{"formula": "Mg2Cu3Ge", "sg": "R-3m", "case": "neutral B interstitial, 24-atom cell", "xc": "DFT-PBEsol", "density of states within about 0.4 eV of the Fermi energy [states/eV per atom]": 0.247}
{"formula": "AlAg2NaF6", "sg": "R-3, #148", "case": "lead substituting for sodium, 1 in 4", "xc": "DFT-HSE06", "calculated max. energy gap near E_F [eV]": 4.297, "calculated HOMO-LUMO energy gap ΔE_HL [eV]": 0.000}
{"formula": "TiTaCo2", "sg": "P4/mmm", "case": "neutral Ta vacancy, 32-atom cell", "xc": "DFT-r2SCAN", "density of states within about 0.4 eV of the Fermi energy [states/eV per atom]": 0.926}
{"formula": "Rb4Cl3Br", "sg": "I4/mmm, #139", "case": "potassium substituting for rubidium (next to 2 Br and 4 Cl), 1 in 16", "xc": "MACE-MPA-0 (machine-learned potential)", "ΔE_sub [eV]": 0.00}
{"formula": "RhSrGe2Si", "sg": "I4mm, #107", "case": "neutral rhodium vacancy, 45-atom cell, from the pure elements", "xc": "vdW-DF3-opt2", "remark": "doubtful: it includes the strain energy of another functional's geometry", "formation energy [eV]": 2.40}
{"formula": "Ag3CsSe2 (100)", "sg": "C2/m, #12", "case": "15.2 Å film", "xc": "DFT-PBEsol", "electron affinity [eV]": 3.67}
{"formula": "Ga3InN2As2", "sg": "Pm, #6", "case": "neutral arsenic on the nitrogen site (next to 3 Ga and 1 In), 32-atom cell", "xc": "DFT-PBEsol", "density of states within about 0.4 eV of the Fermi energy [states/eV per atom]": 0.091}
{"formula": "Pt5Mg2AsP", "sg": "P4mm, #99", "xc": "LAK", "formation energy [eV/atom]": -0.58}
{"formula": "Cr2ZrBa3O9", "sg": "P-3m1, #164", "case": "neutral hydrogen interstitial defect, 30-atom cell, from the pure elements", "xc": "DFT-HSE06", "remark": "doubtful: it includes the strain energy of another functional's geometry", "formation energy [eV]": 2.64}
{"formula": "MnCo2", "sg": "Fd-3m", "xc": "DFT-r2SCAN", "density of states within about 0.4 eV of the Fermi energy [states/eV per atom]": 0.737, "spin polarization near the Fermi level [%]": -62.54, "highest spin moment of any atom [Bohr magnetons]": 3.710}
{"formula": "SnSi5", "sg": "Cmc21, #36", "case": "neutral lithium interstitial defect, 36-atom cell", "xc": "DFT (LDA)", "density of states within about 0.4 eV of the Fermi energy [states/eV per atom]": 0.175}
{"formula": "Pb2FeLiO6", "sg": "R3, #146", "case": "neutral lithium vacancy, 40-atom cell", "xc": "BEEF-vdW", "density of states within about 0.4 eV of the Fermi energy [states/eV per atom]": 0.315, "spin polarization near the Fermi level [%]": -71.68, "net spin magnetisation per cell [Bohr magnetons]": 5.744, "highest spin moment of any atom [Bohr magnetons]": 1.484}
{"formula": "AlGaIn2O6", "sg": "R-3, #148", "xc": "DFT-r2SCAN", "orientationally averaged effective hole mass (harmonic average) [m_e]": 1.460, "Hill-averaged shear modulus G_H [GPa]": 95.15, "Young's modulus (Voigt–Reuss–Hill average) [GPa]": 240.7, "C11 [GPa]": 376.3, "C12 [GPa]": 167.4, "C13 [GPa]": 72.38}
{"formula": "MgPd4Zn2Ga", "sg": "P4/mmm", "case": "neutral Ga vacancy, 32-atom cell", "xc": "DFT-PBEsol", "density of states within about 0.4 eV of the Fermi energy [states/eV per atom]": 0.254}
{"formula": "TiHf2N (010)", "sg": "Immm, #71", "case": "6.1 Å film", "xc": "DFT-PBEsol", "calculated bandgap [eV]": 0.00}
{"formula": "Ga2Nb2Ti (101)", "sg": "P4/mbm, #127", "case": "12.4 Å film", "xc": "mBEEF", "density of states within about 0.2 eV of the Fermi energy [states/eV per atom]": 0.768}
{"formula": "Cd7Se5Te2", "sg": "I-4m2, #119", "case": "neutral selenium vacancy (site 3 of 3), 28-atom cell, from the pure elements", "xc": "vdW-DF-cx", "remark": "doubtful: it includes the strain energy of another functional's geometry", "formation energy [eV]": 2.64}
{"formula": "Pt2Ca2Ge", "sg": "Fdd2, #43", "case": "neutral germanium vacancy, 30-atom cell", "xc": "DFT-PBEsol", "density of states within about 0.4 eV of the Fermi energy [states/eV per atom]": 0.380}
{"formula": "Mn2Co3Al", "sg": "Cmmm", "xc": "DFT-r2SCAN", "net spin moment [Bohr magnetons per atom]": 1.35}
{"formula": "Pb3CdSnS5", "sg": "R3m", "case": "(11-20) surface, 8.2 Å film", "xc": "vdW-DF2", "calculated smallest direct gap [eV]": 1.467}
{"formula": "CuO", "sg": "P42/mmc, #131", "case": "tin substituting for copper, 1 in 16", "xc": "DFT-r2SCAN", "ΔE_sub [eV]": -0.21}
{"formula": "FeTiP", "sg": "P-62m, #189", "case": "selenium substituting for phosphorus (next to 3 Fe and 6 Ti), 1 in 9", "xc": "MS-B86bl", "remark": "doubtful: it includes the strain energy of another functional's geometry", "ΔE_sub [eV]": 1.57}
{"formula": "Ni2Zr2Sc", "sg": "P4/mbm, #127", "xc": "MACE-MPA-0 (machine-learned potential)", "C11 [GPa]": 103.1, "C12 [GPa]": 108.8, "C13 [GPa]": 84.93, "C33 [GPa]": 128.8, "C44 [GPa]": 29.14}
{"formula": "In6Ag3Sr2 (10-10)", "sg": "P-62m, #189", "case": "14.6 Å film", "xc": "DFT-HSE06", "remark": "doubtful: it includes the strain energy of another functional's geometry", "surface energy [J m⁻²]": 0.67}
{"formula": "LiRbBr2 (001)", "sg": "Immm, #71", "case": "7.7 Å film", "xc": "PBEsol+D3(BJ)", "calculated smallest direct gap [eV]": 3.913}
{"formula": "Pt", "case": "(10-10) film, about 10 Å thick, with Ag for the outermost Pt", "xc": "DFT-PBEsol", "mean NN distance [Å]": 2.685, "distance between the outermost atomic planes [Å]": 7.278, "distance from a substituted site to the nearest host atom in the film [Å]": 2.788}
{"formula": "MoCu2Cl6", "sg": "R3, #146", "case": "2D form, 1 layer", "xc": "HSE06+D3(BJ)", "remark": "doubtful", "calculated bandgap [eV]": 0.78}
{"formula": "Pb2ZnCdCs4", "sg": "C2/m, #12", "case": "aluminum substituting for zinc, 1 in 4", "xc": "DFT-HSE06", "calculated max. energy gap near E_F [eV]": 0.523, "calculated HOMO-LUMO energy gap ΔE_HL [eV]": 0.000}
{"formula": "Sn4InAl3Ba4H4", "sg": "P3m1, #156", "xc": "MACE-MPA-0 (machine-learned potential)", "volume per atom [Å3/atom]": 25.0}
{"formula": "VGeSb", "case": "slab cut parallel to the (100) plane, about 7 Å thick (on the ordered crystal's own axes), with Ti for the outermost V", "xc": "DFT-HSE06", "calculated bandgap [eV]": 0.00}
{"formula": "WIrO6", "sg": "Fm-3m", "case": "Mo substituting for W, 1 in 4", "xc": "r2SCAN+rVV10", "remark": "doubtful: the cells may be in different spin or electronic states, so their differences needn't come from the stated change", "ΔE_sub [eV]": 0.56}
{"formula": "W5Nb2C7", "sg": "P-6m2, #187", "xc": "DFT-r2SCAN", "formation energy [eV/atom]": -0.24}